First-principles data

| Crystal | System | Theory | Remark | Result |
|---|---|---|---|---|
| gaseous B(OMe)2 | name: dimethoxoboron | PBE0-D3(BJ)//ωB97X-D3(BJ) | not checked against measurements | vertical IP 7.97 eV; adiabatic ionization potential 6.11 eV; vertical EA 0.03 eV; adiabatic electron affinity (AEA) 0.31 eV; VDE (anion) 0.66 eV |
| gaseous TeBr(NH2) | name: amidobromotellurium | CCSD(T)//ωB97X-D3(BJ) | not checked against measurements | vertical IP 8.47 eV; adiabatic ionization potential 8.29 eV; vertical EA 0.30 eV; adiabatic electron affinity (AEA) 1.53 eV; VDE (anion) 2.53 eV |
| gaseous HfFCl | name: chlorofluorohafnium | r2SCAN-D4//ωB97X-D3(BJ) | not checked against measurements | vertical IP 7.92 eV; adiabatic ionization potential 7.38 eV; vertical EA 1.02 eV; adiabatic electron affinity (AEA) 1.09 eV; VDE (anion) 1.28 eV |
| gaseous ZrClBr3 | name: tribromochlorozirconium | B2GP-PLYP-D3(BJ)//ωB97X-D3(BJ) | - | vertical IP 10.73 eV |
| gaseous NMe2 | name: dimethylaminyl radical | r2SCAN-D4//ωB97X-D3(BJ) | not checked against measurements | vertical IP 9.36 eV; vertical EA 0.18 eV; VDE (anion) 0.45 eV |
| gaseous CoCp(NH3) | name: ammine(cyclopentadienyl)cobalt | ωB97M-V//ωB97X-D3(BJ) | not checked against measurements | vertical IP 5.74 eV; adiabatic ionization potential 5.77 eV |
| gaseous PdO | name: palladium monoxide | PBE0-D3(BJ)//ωB97X-D3(BJ) | not checked against measurements | vertical IP 8.89 eV; adiabatic ionization potential 8.85 eV; vertical EA 1.54 eV; adiabatic electron affinity (AEA) 1.55 eV; VDE (anion) 1.54 eV |
| gaseous Zn(CH2tBu)Cl | name: chloro(neopentyl)zinc | PBE0-D3(BJ)//ωB97X-D3(BJ) | - | vertical IP 9.76 eV |